NiAgCu2 (R3m), (11-20) surface, 3.9 Å film
functional: DFT-PBEsol
remark: doubtful
spin polarization around the Fermi energy: -48.82 %

NiAl₂O₄ (I4₁/amd, #141), Na_{Ni} center, on 1 of 4 sublattice sites
functional: AM05+U
spin polarization around the Fermi energy: -99.99 %
total spin magnetic moment of the cell: 7 Bohr magnetons
largest atomic spin magnetic moment: 1.908 Bohr magnetons

MnAu₂Sn₆ (Immm, #71), (001) facet, film 14.3 angstroms in thickness
functional: optB86b-vdW
spin polarization around the Fermi energy: -27.74 %
largest atomic spin magnetic moment: 2.365 Bohr magnetons

WZn₆ (Fm3̄m, #225), Cr_{W} center, on 1 of 4 sublattice sites
functional: DFT-r2SCAN
spin polarization around the Fermi energy: -45.95 %
largest atomic spin magnetic moment: 2.733 Bohr magnetons

MnFePd₂Ni₄ (P4/mmm, #123), +0.5% biaxial strain in the (001) plane
functional: DFT-PBEsol
remark: doubtful: the average over energy may be far from the value at the Fermi level itself, and can even change the other way
spin polarization around the Fermi energy: -27.49 %

Sc₅MnCu₄ (P4/mmm, #123), (110) facet, film 6.7 angstroms in thickness
functional: DFT-HSE06
remark: doubtful
spin polarization around the Fermi energy: -0.09 %

NbMoSeTe₃ (P3m1, #156), neutral Fᵢ center, 24-atom host supercell
functional: r2SCAN+rVV10
spin polarization around the Fermi energy: -23.97 %

C1b MnRhSb, (110) facet, film 6.4 angstroms in thickness
functional: DFT-HSE06
remark: doubtful
spin polarization around the Fermi energy: 21.60 %

Mn2CoSi (I4/mmm)
functional: DFT-r2SCAN
spin polarization around the Fermi energy: -0.21 %
largest atomic spin magnetic moment: 2.933 Bohr magnetons

MnFeAl₁₂ (Amm2, #38), neutral V_{Al} center (next to 9 Al and 2 Mn), 28-atom host supercell
functional: DFT-r2SCAN
remark: doubtful
spin polarization around the Fermi energy: -12.84 %
total spin magnetic moment of the cell: 2 Bohr magnetons
largest atomic spin magnetic moment: 2.138 Bohr magnetons

Heusler InPd2Er, neutral In-on-Er antisite defect, 32-atom cell
functional: DFT-r2SCAN
spin polarization around the Fermi energy: -62.90 %
total spin magnetic moment of the cell: 20.92 Bohr magnetons
largest atomic spin magnetic moment: 2.869 Bohr magnetons

IrCoPtAl (P4mm, #99), (110) facet, film 3.9 angstroms in thickness
functional: DFT-r2SCAN
remark: doubtful
spin polarization around the Fermi energy: -33.92 %